Calculations on TiPd3Zn2 [#123] with PBEsol+DMFT yield a max. long-lived d moment (PM state) of 0.394 Bohr magnetons, a largest instantaneous d-shell magnetic moment of 1.690 Bohr magnetons and a quasiparticle mass enhancement 1/Z of 1.292.